Calculated properties

the gas-phase reaction Ru(C2H5)Cp(CO) + Si(CH3)(OSiH3)3 → Ru(Si(OSiH3)3)(C2H5)(CH3)Cp(CO), second reactant: a molecular model of a methyl; surface modeled: a low-k organosilicate
functional: ωB97M-V//ωB97X-D3(BJ)
remark: not checked against measurements
reaction enthalpy at 298 K: 3.4 kJ/mol
Gibbs energy of reaction at 100 °C and 1 bar: 83.6 kJ/mol
Gibbs energy of reaction at 200 °C and 1 bar: 105.3 kJ/mol
Gibbs energy of reaction at 300 °C and 1 bar: 126.8 kJ/mol
Gibbs energy of reaction at 400 °C and 1 bar: 148.2 kJ/mol

metathesis reaction TiCl₄(g) + SiH₃N(CH₃)₂(g) → Ti(N(CH₃)₂)Cl₃(g) + SiH₃Cl(g)
functional: r2SCAN-D4//ωB97X-D3(BJ)
remark: not checked against measurements
reaction enthalpy at 298 K: -11.3 kJ/mol

gas-phase reaction SiI3N(C(CH3)(NCH(CH3)2))(CH(CH3)2) → CH3CH(CH3)NC(CH3)NC(CH3)CH3 + SiHI3
functional: ωB97M(2)//PBE0-D3(BJ)
remark: not checked against measurements
reaction enthalpy at 298 K: 172.7 kJ/mol

the gas-phase insertion Ti(N(CH3)2)2Cl2 + SiH2 → Ti(N(CH3)2)2(SiH2Cl)Cl
functional: ωB97M-V//ωB97X-D3(BJ)
remark: this method missed its lab check on transition metals' reaction enthalpies
reaction enthalpy at 298 K: -147.1 kJ/mol
Gibbs energy of reaction at 100 °C and 1 bar: -87.5 kJ/mol
Gibbs energy of reaction at 200 °C and 1 bar: -70.6 kJ/mol
Gibbs energy of reaction at 300 °C and 1 bar: -53.8 kJ/mol
Gibbs energy of reaction at 400 °C and 1 bar: -37.0 kJ/mol

gas-phase reaction Ni(dmap)2 → Ni(dmap)(CH3) + CH3N(CH3)CH2CHO, dmap: 1-dimethylamino-2-propoxide
functional: rev-vdW-DF2//PBE0-D3(BJ)
remark: not checked against measurements; a ground state's spin is unsure
reaction enthalpy at 298 K: 270.2 kJ/mol

gas-phase reaction Al(hfac)(CH3)2 → Al(CH3)2 + hfac, hfac: hexafluoroacetylacetonate
functional: optB88-vdW//PBE0-D3(BJ)
remark: not checked against measurements
reaction enthalpy at 298 K: 563.8 kJ/mol

gas-phase protolysis Ir(acac)(CO)2 + HCl → IrCl(CO)2 + Hacac, Hacac: acetylacetone (enol), acac: acetylacetonate
functional: ωB97M-V//ωB97X-D3(BJ)
remark: this method missed its lab check on transition metals' reaction enthalpies
reaction enthalpy at 298 K: 86.8 kJ/mol
Gibbs energy of reaction at 100 °C and 1 bar: 62.8 kJ/mol
Gibbs energy of reaction at 200 °C and 1 bar: 56.3 kJ/mol
Gibbs energy of reaction at 300 °C and 1 bar: 50.0 kJ/mol
Gibbs energy of reaction at 400 °C and 1 bar: 43.7 kJ/mol

gas-phase reaction Co(iPr-amd)3 + H2O → Co(OH)(iPr-amd)2 + HiPr-amd, iPr-amd: N,N'-diisopropylacetamidinato
functional: PBE0-D3(BJ)
remark: not checked against measurements; a ground state's spin is unsure
reaction enthalpy at 298 K: 33.6 kJ/mol
reaction entropy at 298 K and 1 bar: 116 J/(mol K)

protolysis reaction Zn(C₂H₅)₂(g) + CH₃CH(CH₃)OH(g) → Zn(CH₃CH(CH₃)O)(C₂H₅)(g) + C₂H₆(g)
functional: PW6B95-D3(BJ)//ωB97X-D3(BJ)
reaction enthalpy at 298 K: -80.2 kJ/mol

gas-phase protolysis MoCp(CO)2(NO) + N2H4 → Mo(NH2NH)(CO)2(NO) + CpH
functional: PBE0-D3(BJ)//ωB97X-D3(BJ)
remark: the same calculation in ωB97M-V missed its lab check on transition metals' reaction enthalpies
reaction enthalpy at 298 K: 129.7 kJ/mol

gas-phase reaction W(OEt)6 → WH(OEt)5 + MeCHO
functional: PBE0-D3(BJ)
remark: not checked against measurements
reaction enthalpy at 298 K: 160.4 kJ/mol
reaction entropy at 298 K and 1 bar: 187 J/(mol K)

gas-phase reaction Rh(Me-amd)(CO)2 → Rh(Me-amd)(CO) + CO, Me-amd: N,N'-dimethylacetamidinate
functional: r2SCAN-D4//PBE0-D3(BJ)
remark: not checked against measurements
reaction enthalpy at 298 K: 243.0 kJ/mol

gas-phase protolysis MoH2Cp2 + HI → MoH2CpI + CpH
functional: ωB97M-V//ωB97X-D3(BJ)
remark: this method missed its lab check on transition metals' reaction enthalpies
reaction enthalpy at 298 K: 134.4 kJ/mol
Gibbs energy of reaction at 100 °C and 1 bar: 113.6 kJ/mol
Gibbs energy of reaction at 200 °C and 1 bar: 108.4 kJ/mol
Gibbs energy of reaction at 300 °C and 1 bar: 103.4 kJ/mol
Gibbs energy of reaction at 400 °C and 1 bar: 98.6 kJ/mol

IrH(CO)₄ + OH → Ir(CO)₄ + H₂O (abstraction, gas phase)
functional: ωB97M-V//ωB97X-D3(BJ)
remark: this method missed its lab check on transition metals' reaction enthalpies; strong spin-orbit coupling is left out
reaction enthalpy at 298 K: -177.0 kJ/mol
Gibbs energy of reaction at 100 °C and 1 bar: -178.6 kJ/mol
Gibbs energy of reaction at 200 °C and 1 bar: -178.9 kJ/mol
Gibbs energy of reaction at 300 °C and 1 bar: -179.0 kJ/mol
Gibbs energy of reaction at 400 °C and 1 bar: -179.1 kJ/mol

gas-phase reaction InH2(NEt2) → InH3 + EtN=CHMe
functional: r2SCAN-D4//PBE0-D3(BJ)
remark: not checked against measurements
reaction enthalpy at 298 K: 92.7 kJ/mol

gas-phase reaction HfI4 + Si(OH)3(Si(OH)3) → Hf(Si(OH)3)I3 + SiI(OH)3, second reactant: a molecular model of an oxygen vacancy, which is an Si-Si bond; surface modeled: silica
functional: PW6B95-D3(BJ)//ωB97X-D3(BJ)
remark: not checked against measurements; the pair has a much lower bound form, so the molecule may stay on the site instead; the new group bends back onto the metal, which a surface may not allow
reaction enthalpy at 298 K: 82.5 kJ/mol

the gas-phase insertion CuCl + SiF2 → Cu(SiClF2)
functional: r2SCAN-D4//ωB97X-D3(BJ)
remark: the same calculation in ωB97M-V missed its lab check on transition metals' reaction enthalpies
reaction enthalpy at 298 K: -207.1 kJ/mol

gas-phase reaction Si(OCH3)3(CH2CH2CH3) + B(OH)(OSiH3)2 → Si(OCH3)2(CH2CH2CH3)(OB(OSiH3)2) + CH3OH, second reactant: a molecular model of boron's hydroxyl; surface modeled: silica
functional: r2SCAN-D4//ωB97X-D3(BJ)
remark: not checked against measurements
reaction enthalpy at 298 K: -9.7 kJ/mol

the gas-phase silylation CuCl + Si2H6 → Cu(SiH3) + SiH3Cl
functional: r2SCAN-D4//ωB97X-D3(BJ)
remark: not checked against measurements
reaction enthalpy at 298 K: -36.5 kJ/mol

gas-phase reaction Al(Me-amd)Cl2 → AlCl2 + Me-amd, Me-amd: N,N'-dimethylacetamidinate
functional: ωB97M(2)//PBE0-D3(BJ)
remark: not checked against measurements
reaction enthalpy at 298 K: 520.6 kJ/mol

gas-phase reaction Al(Me-amd)I2 → Al(Me-amd)I + I, Me-amd: N,N'-dimethylacetamidinate
functional: r2SCAN-D4//PBE0-D3(BJ)
remark: not checked against measurements
reaction enthalpy at 298 K: 347.7 kJ/mol

gas-phase reaction Mo(EtCp)2H2 + NH3 → Mo(EtCp)2H(NH2) + H2
functional: ωB97M-V//PBE0-D3(BJ)
remark: not checked against measurements
reaction enthalpy at 298 K: 65.9 kJ/mol
Gibbs energy of reaction at 298 K and 1 bar: 75 kJ/mol
Gibbs energy of reaction at 500 K and 1 bar: 80 kJ/mol
Gibbs energy of reaction at 700 K and 1 bar: 84 kJ/mol

gas-phase reaction Al(N(CH3)2)2F → Al(N(CH3)2)F + N(CH3)2
functional: optB88-vdW//PBE0-D3(BJ)
remark: not checked against measurements
reaction enthalpy at 298 K: 354.6 kJ/mol

the gas-phase reaction CH3C(O)OH + cyclo[CH2SiH2CH2SiH2] → CH3SiH2CH2SiH2OC(CH3)O, second reactant: a molecular model of a carbosilane ring of two Si; surface modeled: a low-k organosilicate
functional: PW6B95-D3(BJ)//ωB97X-D3(BJ)
remark: not checked against measurements
reaction enthalpy at 298 K: -168.5 kJ/mol

gas-phase reaction MoHBr3 → MoBr2 + HBr
functional: PBE0-D3(BJ)
remark: not checked against measurements
reaction enthalpy at 298 K: 195.9 kJ/mol
reaction entropy at 298 K and 1 bar: 151 J/(mol K)

gas-phase reaction Se(NHMe)2 → SeH(NHMe) + HN=CH2
functional: ωB97M(2)//PBE0-D3(BJ)
remark: not checked against measurements
reaction enthalpy at 298 K: 70.8 kJ/mol

gas-phase reaction Ru(EtCp)2 → Ru(cyclo[C(CH2)CHCHCHCH])(EtCp) + CH3
functional: r2SCAN-D4//PBE0-D3(BJ)
remark: not checked against measurements
reaction enthalpy at 298 K: 297.1 kJ/mol

gas-phase reaction Si(CH3)3(OCH3) + Si(NH2)(OSiH3)3 → Si(CH3)3(NHSi(OSiH3)3) + CH3OH, second reactant: a molecular model of an amino group on oxide; surface modeled: silicon oxynitride
functional: PW6B95-D3(BJ)//ωB97X-D3(BJ)
remark: not checked against measurements
reaction enthalpy at 298 K: 26.5 kJ/mol

gas-phase reaction Co(acac)(CO)2 + NH3 → Co(NH2)(CO)2 + Hacac, acac: acetylacetonato
functional: CCSD(T)//PBE0-D3(BJ)
remark: not checked against measurements; a ground state's spin is unsure; a large T1 diagnostic
reaction enthalpy at 298 K: 148.2 kJ/mol

gas-phase reaction ZrCp2Me2 + HF → ZrCpMe2F + CpH
functional: CCSD(T)//PBE0-D3(BJ)
remark: not checked against measurements
reaction enthalpy at 298 K: 1.9 kJ/mol

gas-phase reaction Si(CH3)3(N(CH3)2) + SiH(NH2)3 → SiH(CH3)3 + Si(NH2)3(N(CH3)2), second reactant: a molecular model of a hydride on nitride; surface modeled: silicon nitride
functional: r2SCAN-D4//ωB97X-D3(BJ)
remark: not checked against measurements
reaction enthalpy at 298 K: -15.3 kJ/mol

gas-phase reaction BHBr2 → BBr + HBr
functional: rev-vdW-DF2//PBE0-D3(BJ)
remark: not checked against measurements
reaction enthalpy at 298 K: 342.2 kJ/mol